HSE12 predicts that Ba4Te3O (Pm-3m) has a theoretical band gap of 2.16 eV.
r2SCAN+SOC gives Ti₃TaZn₂ (P3̄m1) a theoretical band gap of 0.00 eV.
HSE06 hybrid DFT gives Pb3SnSe4 (R-3m) (-3% biaxial strain in the (0001) plane) a theoretical band gap of 0.00 eV.
HSE06 hybrid DFT gives SnGeSi (P3m1) a theoretical band gap of 0.00 eV.
HSE06 hybrid DFT gives ordered Sn₀.₂Si₀.₄Ge₀.₄ (Cm) a theoretical band gap of 0.76 eV.
PBEsol+D3(BJ)-ATM predicts that Na₂LiN₉ (C2/m) has a theoretical band gap of 3.92 eV.
HSE06 hybrid DFT predicts that Hg4S3Te (Cm) has a theoretical band gap of 0.00 eV.
r2SCAN-L gives RuAg (P3m1) a theoretical band gap of 0.00 eV.